{"compound": "In2Ga3P3As2", "space_group": "#160", "system": "+1% equibiaxial strain in (11-20)", "method": "HSE06", "computed lowest direct band-gap energy E_dir [eV]": 0.780, "strain energy per atom [meV/atom]": 2.268, "average in-plane stress (σ_xx + σ_yy)/2 (tensile > 0) [GPa]": 1.527}